First-principles data

DFT-r2SCAN predicts that NaCuSe3 (C2/c) has a reflectance at 450 nm of 23 %, a reflectance at 550 nm of 33 %, a reflectance at 633 nm of 36 % and a reflectance at 650 nm of 37 %. r²SCAN+rVV10 predicts that rhombohedral Sn₂AsTe (R3̄m, no. 166) has a perceptual lightness L* of 88, an a* (CIELAB colour) of 4, a CIELAB b* of -1 and a metric chroma C*ab of 4. r²SCAN+rVV10 predicts that BaGeSiS4 (P21/m) has a Ba 5p electron count per atom (filled states) of 6.0, an occupied Ba 5p band center relative to the valence band maximum of -12.14 eV, a Ge 4s electron count per atom (filled states) of 1.8, an occupied Ge 4s band center relative to the valence band maximum of -6.23 eV, a Ge 4p electron count per atom (filled states) of 2.0 and a Si 3p electron count per atom (filled states) of 2.2. r²SCAN+rVV10 predicts that trigonal Sn₃As₂S₆ (P3̄, no. 147) has a mean Sn Bader volume of 22.6 Å3, a mean As Bader volume of 20.1 Å3 and a mean S Bader volume of 27.7 Å3. r²SCAN with spin–orbit coupling predicts that triclinic C₁₃H₈Cl₄N₂ (P1̄, no. 2) has a r2SCAN gap with SOC of 3.12 eV. r²SCAN+U gives tetragonal ZnNiTiO₄ (P4₁22, no. 91) a calculated energy band gap of 2.8 eV. DFT-r2SCAN predicts that orthorhombic Na₂AuAs (Cmcm, no. 63) has an electron effective mass mn* (density of states) of 0.42 m_0, an effective conduction band density of states (300 K) of 6.9e+18 cm⁻³, an energy offset of the second conduction band from the first of 0.37 eV, a mh* of 0.33 m_0, a mdh* of 1.7 m_0 and a NV (300 K) of 5.7e+19 cm⁻³. DFT-r2SCAN predicts that orthorhombic Nb₃V (Cmcm, no. 63) has a ΔEf of 0.0 eV atom⁻¹. r²SCAN+rVV10 gives orthorhombic AgScUSe₄ (Imma, no. 74) a minimum Ag–Se interatomic distance of 2.63 Å, a minimum Sc–Se interatomic distance of 2.71 Å and a minimum U–Se interatomic distance of 2.82 Å. DFT-r2SCAN predicts that tetragonal LaFeCoP₂ (I4̄m2, no. 119) has an ωp of 3.79 eV, a r.m.s. Fermi speed of 4.51 ×10⁵ m/s, a bulk resistivity × electron mean free path of 16.3 ×10⁻¹⁶ Ω m², a ħω_p,min of 3.69 eV, a Drude plasma energy (maximum over directions) of 4.00 eV and a figure of merit ρλ along the optimal transport axis of 13.2 ×10⁻¹⁶ Ω m². DFT-HSE06 gives OsBr2Cl8 (C2/m) a calculated min. direct gap of 0.39 eV. r²SCAN with spin–orbit coupling predicts that C6H16B10 (P-1) has a hole-band spin splitting of 0.00 meV, a linear-in-k valence-band spin-splitting parameter of 0.00 eV Å, a magnitude of the conduction-band spin splitting of 0.00 meV and a spin-splitting parameter α of the conduction band of 0.00 eV Å. DFT-r2SCAN predicts that Ni6Cu5In (P2/m) has a mean Ni Bader volume of 11.5 Å3, a mean Cu Bader volume of 11.2 Å3 and a mean In Bader volume of 13.9 Å3. DFT-r2SCAN predicts that tetragonal MnPt₅Sn (P4/mmm, no. 123) has an optical dielectric constant (real part, 633 nm) of -4.7 and an imaginary part of the dielectric constant at a wavelength of 633 nm of 30. DFT-HSE06 gives RbMgAuSe2 (Cmme) a calculated energy band gap of 2.9 eV. DFT-r2SCAN gives LaPdAlSi2 (I-4m2) a reflectance at 450 nm of 52 %, a reflectance at 550 nm of 46 %, a reflectance at 633 nm of 48 % and a reflectance at 650 nm of 49 %.